compound & system & theory & remark & Zn 2p BE shift vs. mean Zn BE of the defect-free film [eV] \\
\hline
low-density amorphous InGaZnO4 (5.24 g/cm³) & Zn atom (neighbours O at 1.86, 1.93, 2.03 and 2.12 Å; nearest metal Ga at 2.77 Å), defect-free, quenched sample 3 & r²SCAN ΔSCF & not checked against measurements; a learned potential made the glass & -0.14 \\